Calculated properties

According to rVV10, Hf₃V₂Se₉Te (#156) has a volume of 24.5 Å³ per atom.
According to r2SCAN+SOC, Hf₆CuTe₂ (#189) (remark: doubtful: it includes the strain energy of another functional's geometry) has a formation energy of -0.41 eV per atom.
At the GW (G0W0@HSE06) level, CsAlS2 (C2/c) (-1.5% uniaxial strain along [010]) shows a calculated band gap of 5.69 eV.
At the r²SCAN level, TiNiGe (#189) (at 20 GPa) shows a calculated band gap of 0.00 eV.
According to HSE, Pb5Sn2Te7 (Immm) (Immm order with 29% unlike pairs) (remark: doubtful: it includes the strain energy of another functional's geometry) has an energy relative to the Immm order with 48% unlike pairs of -0.173 meV/atom.
At the SOGGA level, ZrVCu₂Ga₄ (#99) (+3% uniaxial strain along [100]) shows a density of states within about 0.2 eV of the Fermi level of 0.556 states/eV per atom.
At the PBEsol+D3(BJ) level, C₄H₈N₂O₂Se (#2) (+1% biaxial strain in the (010) plane, other dimensions held) (remark: doubtful: the cell may not be fully relaxed) shows a hole mass (harmonic mean over directions) of 4.517 m_e.
According to CHGNet 0.3.0 (machine-learned potential), Ir₅Au (#65) (-1% biaxial strain in the (100) plane) has a volume of 15.2 Å³ per atom.
At the rVV10 level, CO₂ (carbon dioxide) (#60) shows a lowest optical phonon at the zone centre (negative if imaginary) of -33.09 cm⁻¹.
According to r²SCAN, MgIr₂N₆ (#65) has a formation energy of 0.97 eV per atom.
At the PET-OMat-S (machine-learned potential) level, Hf3InC (Cmcm) shows a shear modulus (Hill average) of 65.39 GPa, a Young's modulus (Hill average) of 166.4 GPa, a Poisson's ratio (Hill average) of 0.273, a longitudinal speed of sound in a polycrystal of 4.197 km/s, a transverse speed of sound in a polycrystal of 2.346 km/s and an elastic Debye temperature of 293.9 K.
At the vdW-DF2 level, YNi₄SnAl₂ (#166) shows a volume of 17.2 Å³ per atom.
According to r²SCAN, TiCo8 (I4/mmm) (-2.4% uniaxial strain along [001]) (remark: doubtful) has a density of states within about 0.2 eV of the Fermi level of 0.807 states/eV per atom, a spin polarisation near the Fermi level of -73.01 % and a largest spin moment on one atom of 1.680 μB.
According to GGA-PBEsol, FePdAl₂ (#123) has an elastic Debye temperature of 539.1 K.
In the lab, unstrained Al2Te3 (hexagonal, P63mc) shows a band gap of 2.3 eV. At the HSE level, Al₂Te₃ (aluminium telluride) (#109) (+3.6% uniaxial strain along [110], other dimensions held) shows a calculated band gap of 2.48 eV.
When Al0.5In0.5N (alloy, wurtzite, P63mc) is measured, the optical gap is 2.56 eV (film, sputtered on sapphire, degenerate n-type 10^20-10^21 cm-3, Burstein-Moss shifted). According to HSE06@PBE, InAlN₂ (#12) has a calculated band gap of 2.67 eV.